Relaxed structures from a DFT study of the step Ge2H6(g) → GeH3* + GeH3* (at two top atoms that face each other across a trough (bare Si and bare Si)) on otherwise H-covered Si(110)

They can include metastable forms, forms that only their symmetry keeps from distorting, and reference structures, such as a clean host or a free molecule. Many lattices were held, and may come from another functional. Learned potentials proposed many of the starting structures, and made any amorphous part.

A slab (2 Ge, 28 H and 60 Si atoms), relaxed in r2SCAN+rVV10 with the first 24 atoms held:
90
Lattice="11.5311 0 0 0 10.8716 0 0 0 22" pbc="T T F"
H 0 0.499 4.75
H 3.844 0.499 4.75
H 7.687 0.499 4.75
H 1.922 3.578 4.75
H 5.766 3.578 4.75
H 9.609 3.578 4.75
H 0 5.934 4.75
H 3.844 5.934 4.75
H 7.687 5.934 4.75
H 1.922 9.014 4.75
H 5.766 9.014 4.75
H 9.609 9.014 4.75
Si 0 1.359 5.967
Si 3.844 1.359 5.967
Si 7.687 1.359 5.967
Si 1.922 2.718 5.967
Si 5.766 2.718 5.967
Si 9.609 2.718 5.967
Si 0 6.795 5.967
Si 3.844 6.795 5.967
Si 7.687 6.795 5.967
Si 1.922 8.154 5.967
Si 5.766 8.154 5.967
Si 9.609 8.154 5.967
Si 0.001 -0.001 7.878
Si 3.846 0.003 7.878
Si 7.683 0 7.874
Si 1.925 4.079 7.877
Si 5.764 4.076 7.893
Si 9.607 4.084 7.871
Si 0.002 5.428 7.871
Si 3.845 5.437 7.893
Si 7.684 5.433 7.876
Si 1.926 9.512 7.874
Si 5.762 9.509 7.878
Si 9.608 9.513 7.879
Si 3.846 1.374 9.789
Si 7.687 1.376 9.778
Si 11.525 1.381 9.782
Si 1.924 2.73 9.798
Si 5.764 2.737 9.838
Si 9.605 2.735 9.789
Si 0.004 6.777 9.789
Si 3.845 6.776 9.838
Si 7.684 6.782 9.798
Si 1.922 8.137 9.778
Si 5.763 8.138 9.789
Si 9.614 8.131 9.781
Si 7.708 10.847 11.65
Si 11.518 0.014 11.683
Si 1.92 4.069 11.737
Si 9.607 4.078 11.722
Si 0.001 5.434 11.721
Si 7.688 5.443 11.737
Si 1.901 9.537 11.651
Si 5.771 9.523 11.677
Si 9.622 9.497 11.682
Si 3.838 10.861 11.677
Si 5.77 4.08 11.8
Si 3.839 5.432 11.8
Si 3.848 1.318 13.599
Si 7.712 1.298 13.56
Si 11.528 1.347 13.614
Si 1.929 2.67 13.624
Si 9.603 2.683 13.611
Si 0.005 6.829 13.611
Si 7.679 6.841 13.624
Si 1.897 8.214 13.561
Si 5.762 8.195 13.6
Si 9.611 8.165 13.614
Si 5.791 2.626 13.666
Si 3.818 6.887 13.666
H 3.834 0.437 14.808
H 7.732 0.407 14.76
H 11.516 0.459 14.816
H 1.929 3.529 14.846
H 9.57 3.538 14.838
H 0.038 5.973 14.837
H 7.679 5.983 14.845
H 1.877 9.103 14.761
H 5.775 9.075 14.809
H 9.623 9.053 14.815
Ge 5.934 3.207 15.978
Ge 3.683 6.302 15.977
H 6.879 4.349 16.333
H 2.741 5.157 16.331
H 6.482 1.921 16.607
H 4.561 3.457 16.595
H 5.059 6.051 16.588
H 3.135 7.585 16.612

A slab (2 Ge, 28 H and 60 Si atoms), relaxed in rev-vdW-DF2 with the first 24 atoms held:
90
Lattice="11.5311 0 0 0 10.8716 0 0 0 22" pbc="T T F"
H 0 0.499 4.75
H 3.844 0.499 4.75
H 7.687 0.499 4.75
H 1.922 3.578 4.75
H 5.766 3.578 4.75
H 9.609 3.578 4.75
H 0 5.934 4.75
H 3.844 5.934 4.75
H 7.687 5.934 4.75
H 1.922 9.014 4.75
H 5.766 9.014 4.75
H 9.609 9.014 4.75
Si 0 1.359 5.967
Si 3.844 1.359 5.967
Si 7.687 1.359 5.967
Si 1.922 2.718 5.967
Si 5.766 2.718 5.967
Si 9.609 2.718 5.967
Si 0 6.795 5.967
Si 3.844 6.795 5.967
Si 7.687 6.795 5.967
Si 1.922 8.154 5.967
Si 5.766 8.154 5.967
Si 9.609 8.154 5.967
Si 0.001 0.002 7.891
Si 3.847 0.006 7.89
Si 7.683 0.003 7.886
Si 1.926 4.077 7.889
Si 5.764 4.073 7.906
Si 9.607 4.082 7.883
Si 0.003 5.431 7.883
Si 3.846 5.44 7.906
Si 7.684 5.436 7.888
Si 1.926 9.509 7.887
Si 5.762 9.506 7.891
Si 9.608 9.51 7.891
Si 3.846 1.374 9.811
Si 7.687 1.376 9.798
Si 11.525 1.381 9.804
Si 1.924 2.733 9.822
Si 9.605 2.739 9.812
Si 0.004 6.774 9.812
Si 7.685 6.778 9.823
Si 1.922 8.137 9.8
Si 5.763 8.137 9.811
Si 9.616 8.131 9.804
Si 5.764 2.741 9.863
Si 3.845 6.771 9.863
Si 11.518 0.019 11.715
Si 1.9 9.535 11.681
Si 5.773 9.52 11.707
Si 9.625 9.493 11.715
Si 7.711 10.848 11.678
Si 3.838 10.863 11.707
Si 1.92 4.065 11.774
Si 5.77 4.076 11.84
Si 9.609 4.074 11.758
Si 0.002 5.438 11.759
Si 3.839 5.435 11.839
Si 7.69 5.446 11.775
Si 3.847 1.307 13.648
Si 7.714 1.288 13.607
Si 1.897 8.224 13.609
Si 5.764 8.204 13.649
Si 11.529 1.34 13.666
Si 5.791 2.621 13.717
Si 1.93 2.671 13.676
Si 9.604 2.685 13.663
Si 0.007 6.827 13.664
Si 7.681 6.841 13.676
Si 3.819 6.89 13.717
Si 9.613 8.173 13.666
H 7.735 0.379 14.808
H 1.876 9.132 14.811
H 3.832 0.407 14.859
H 11.516 0.433 14.869
H 1.928 3.546 14.902
H 9.57 3.558 14.893
H 0.04 5.954 14.894
H 7.682 5.966 14.902
H 5.777 9.104 14.86
H 9.626 9.08 14.869
Ge 5.94 3.195 16.045
Ge 3.672 6.312 16.043
H 6.887 4.355 16.396
H 2.727 5.15 16.393
H 6.507 1.9 16.671
H 4.556 3.437 16.673
H 5.058 6.07 16.668
H 3.105 7.605 16.673

A slab (2 Ge, 28 H and 60 Si atoms), relaxed in PBEsol with the first 24 atoms held:
90
Lattice="11.5311 0 0 0 10.8716 0 0 0 22" pbc="T T F"
H 0 0.499 4.75
H 3.844 0.499 4.75
H 7.687 0.499 4.75
H 1.922 3.578 4.75
H 5.766 3.578 4.75
H 9.609 3.578 4.75
H 0 5.934 4.75
H 3.844 5.934 4.75
H 7.687 5.934 4.75
H 1.922 9.014 4.75
H 5.766 9.014 4.75
H 9.609 9.014 4.75
Si 0 1.359 5.967
Si 3.844 1.359 5.967
Si 7.687 1.359 5.967
Si 1.922 2.718 5.967
Si 5.766 2.718 5.967
Si 9.609 2.718 5.967
Si 0 6.795 5.967
Si 3.844 6.795 5.967
Si 7.687 6.795 5.967
Si 1.922 8.154 5.967
Si 5.766 8.154 5.967
Si 9.609 8.154 5.967
Si 0.001 -0.001 7.879
Si 3.846 0.003 7.878
Si 7.683 0 7.875
Si 1.926 4.079 7.876
Si 5.764 4.075 7.894
Si 9.607 4.084 7.871
Si 0.003 5.428 7.871
Si 3.846 5.438 7.894
Si 7.684 5.433 7.876
Si 1.926 9.512 7.875
Si 5.762 9.509 7.879
Si 9.608 9.513 7.879
Si 3.846 1.375 9.789
Si 7.687 1.377 9.779
Si 11.525 1.381 9.781
Si 1.924 2.73 9.799
Si 5.763 2.738 9.839
Si 9.605 2.736 9.79
Si 0.004 6.776 9.789
Si 3.845 6.775 9.839
Si 7.684 6.781 9.798
Si 1.922 8.136 9.779
Si 5.763 8.137 9.789
Si 9.615 8.13 9.781
Si 11.517 0.016 11.684
Si 1.92 4.068 11.737
Si 9.608 4.077 11.723
Si 0.001 5.434 11.722
Si 7.689 5.443 11.737
Si 1.9 9.537 11.651
Si 5.772 9.523 11.676
Si 9.623 9.496 11.683
Si 7.709 10.847 11.651
Si 3.838 10.86 11.676
Si 5.77 4.08 11.8
Si 3.839 5.432 11.799
Si 3.848 1.318 13.598
Si 7.711 1.299 13.564
Si 11.529 1.347 13.616
Si 1.93 2.671 13.626
Si 9.603 2.683 13.613
Si 0.007 6.829 13.611
Si 7.679 6.84 13.625
Si 1.899 8.213 13.563
Si 5.762 8.194 13.599
Si 9.611 8.165 13.615
Si 5.791 2.627 13.666
Si 3.82 6.885 13.665
H 3.834 0.428 14.817
H 7.727 0.405 14.78
H 11.517 0.448 14.827
H 9.571 3.547 14.85
H 0.039 5.965 14.848
H 1.883 9.106 14.78
H 5.776 9.084 14.818
H 9.624 9.063 14.826
H 1.934 3.54 14.859
H 7.674 5.971 14.859
Ge 5.93 3.218 15.973
Ge 3.683 6.289 15.97
H 6.873 4.38 16.308
H 2.741 5.125 16.304
H 6.493 1.933 16.61
H 4.547 3.477 16.589
H 5.067 6.029 16.583
H 3.12 7.572 16.613
